First-principles data

[optB88-vdW] Li2FCl (space group P3m1), (11-20) surface, 7.1 Å film: calculated Eg (direct) = 5.478 eV